## Ca-substituted wurtzite Zn0.67Mg0.33O (4.17% cation-site substitution), zero external stress, random alloy modelled by one Zn30Mg16Ca2O48 SQS
DFT (LDA) results
remark: not checked against measurements
longitudinal sound speed along c at open circuit: 6.74 km/s

## HCOOH(ads) on freestanding ML-MoS2, not dissociated, surface concentration 0.72E14 cm-2
r2SCAN+rVV10 results
shortest hydrogen bond (O-H···S, from the adsorbate's H to the acceptor): 2.49 Å
largest change in C-O bond length on adsorption: -0.006 Å
largest change in O-H bond length on adsorption: 0.005 Å
largest change in C-H bond length on adsorption: 0.001 Å

## Sc-doped polar orthorhombic ZrO2 (Pca2₁) with Sc on 6.25% of cation sites and charge-compensating vacancies on 1.56% of O sites, εxx = εyy = -1% referred to the polar phase's (111) plane, this phase's own lowest-energy orientation, one SQS realization, Zr30Sc2O63
r2SCAN+rVV10 results
remark: not checked against measurements
shortest edge of the pseudocubic cell: 5.047 Å
middle edge of the pseudocubic cell: 5.077 Å
longest edge of the pseudocubic cell: 5.235 Å

## NH3-mediated hydrolytic cleavage of the Si–Si bond of the silicon model cluster Si(SiH3)2(OH)-SiH3 in water, with 3 extra explicit water molecules and 1 M etchant, via an associative route
ωB97M-V/SMD//B3LYP-D4 results
remark: this method missed its lab check; rough, as its top isn't a saddle
Gibbs energy barrier at 25 °C (largest rise from the reactants or any minimum reached first): 73.0 kJ/mol
log10 of the Eyring rate per bond in s⁻¹ (25 °C, 1 mol/L of etchant): 0.0
log10 of the second-order Eyring rate constant per bond in L mol⁻¹ s⁻¹ (25 °C, dilute limit): 0.0

## SiClF* dissociation to SiCl* and F* on C54-phase TiSi2(131) with mixed Si/Ti termination (indexed with a < b < c)
optB88-vdW//rev-vdW-DF2 results
remark: the same calculation in rev-vdW-DF2 missed its lab check
activation barrier from the adsorbed reactant: 0.16 eV

## Si(100)-(2×1), with one H on each dimer atom, reaction Si-H* + Si2Cl6 → Si-Cl* + SiH(SiCl3)Cl2 (ligand's swap with surface hydrogen; SiCl3 = trichlorosilyl), 1.18 nm² cell
HSE06-D3(BJ)//r2SCAN+rVV10 with a ωB97M-V cluster correction results
remark: not checked against measurements
adsorption energy before reaction (negative if bound): -0.68 eV
reaction energy (from the separated reactants to the separated products): -0.02 eV
reaction energy (from the separated reactants to the adsorbed products, before desorption): -0.54 eV
desorption energy of the gaseous product: 0.52 eV

## Au2Be (space group No. 139)
DFT-PBEsol results
remark: not checked against measurements
Fermi surface area summed over both spins: 35.4 Å⁻²
mean Fermi velocity: 12.8 ×10⁵ m/s
density of states at the Fermi level: 0.244 states/(eV atom)

## Ta (space group No. 229), free-standing wire, 0.83 nm across and running along [110],, 14 atoms/cell
PBEsol on rescaled r2SCAN geometries results
remark: functionals differ widely on its moments
largest atomic magnetic moment: 0.00 μB

## CH3CH(CH3)N* → CH3C(CH3)N* + H* on Al/Ni-terminated NiAl(110)
rev-vdW-DF2 results
C-H distance in the transition state (breaking bond): 1.63 Å
magnitude of the transition state's imaginary frequency (rigid slab): 780 cm-1
net Bader charge on the adsorbate in the transition state: -1.33 e
zero-point correction to the forward barrier: -0.17 eV

## substitutional nitrogen impurity (N_O) in amorphous In-Ga-Zn-O of composition In:Ga:Zn = 5:1:6
DD-PBE0 results
remark: a learned potential made the glass; not checked against measurements, and a related check on crystals missed
standard deviation over sites of the reaction energy of filling the O vacancy (from ½N2, charge 0 when empty and -1 when filled, Fermi level at the conduction band minimum): 0.36 eV
standard deviation over sites of the reaction energy of filling the O vacancy (from ½N2, charge +2 when empty and -1 when filled, Fermi level at the conduction band minimum): 0.60 eV

## Ti(CH3C(CH2)CH3)I3 adsorbed on Al-terminated γ-TiAl(110)
optB88-vdW//rev-vdW-DF2 results
remark: the same calculation in rev-vdW-DF2 missed its lab check; some starts fell apart, so it may be short-lived
formation energy (against Ti(s), CH4(g), HI(g) and H2(g)): -2.70 eV

## amorphous In-Ga-Zn oxide (In:Ga:Zn = 2:1:2), H atom (of a hydroxyl; nearest O at 0.991 and 1.72 Å; its O has Ga at 1.96 Å (which has 5 O), In at 2.25 Å (6 O), In at 2.43 Å (5 O)) at interstitial H (charge -1; as a hydroxyl; nearest metals Ga at 2.3 Å, In at 2.4 Å, In at 2.6 Å, Zn at 2.7 Å and In at 2.9 Å)
DFT-r2SCAN results
remark: such values missed their lab check, which had only other elements; a learned potential made the glass; metals trap two of the electrons, and in HSE06 such forms are almost never as stable as charge +1
quadrupole coupling C_Q of ²H: 0.211 MHz
field-gradient asymmetry η: 0.11

## amorphous In-Zn oxide (In:Zn = 2:1), In atom (with a share of the trapped electrons; neighbours O at 2.20, 2.21, 2.26 and 2.32 Å; nearest metal In at 3.08 Å; 5.86 Å from the defect) at interstitial H (charge -1; as a hydroxyl; nearest metals Zn at 2.6 Å, In at 2.7 Å, In at 2.8 Å, Zn at 2.9 Å and In at 3.1 Å)
DFT-r2SCAN results
remark: not checked against measurements; a learned potential made the glass; it may ionize in a larger cell; metals trap two of the electrons, and in HSE06 such forms are almost never as stable as charge +1; without the cell's charged background, about 0.2 eV higher per unit of positive charge; with the core hole its sign may differ
initial-state In 1s binding-energy shift (relative to its element's mean in the defect-free film): 0.43 eV
initial-state In 1s binding-energy shift (relative to the same atom without the defect): 0.23 eV

## a 6-atom Ni cluster on Ti(0001), lowest form found, unreacted with the surface
DFT-PBEsol results
remark: the same calculation in r2SCAN+rVV10 missed its lab check; a larger cell may hold a lower, longer shape; the program warned about an electronic state; the slab's magnetism may be an artefact
binding energy per atom against isolated adatoms (positive if bound): 0.18 eV
energy to detach one atom as an isolated adatom: 0.24 eV
energy per atom relative to the bulk metal: -0.32 eV
binding energy per atom against free atoms (positive if bound): 5.78 eV
energy to split into adsorbed clusters of 4 and 2 atoms: 0.37 eV
energy to split into adsorbed clusters of 3 and 3 atoms: 0.37 eV

## CH3NCH(O)O* → CH3NCHO* + O* on Cu(111)
r2SCAN+rVV10//rev-vdW-DF2 results
remark: the same calculation in rev-vdW-DF2 missed its lab check
activation barrier from the adsorbed reactant: 0.20 eV

## InGaZnO4 (amorphous, quench rate = 270 K/ps), Ga atom (bonded to 4 O; 3.79 Å from the defect) at interstitial H (charge -1; as H on metal; nearest metals In at 1.9 Å, In at 1.9 Å, Zn at 2.9 Å, Ga at 3.1 Å and Zn at 3.7 Å)
DFT-r2SCAN results
remark: not checked against measurements; a learned potential made the glass; usually not the lowest form at this charge; without the cell's charged background, about 0.2 eV higher per unit of positive charge; with the core hole its sign may differ
initial-state Ga 1s binding-energy shift (relative to its element's mean in the defect-free film): -0.19 eV
initial-state Ga 1s binding-energy shift (relative to the same atom without the defect): -0.10 eV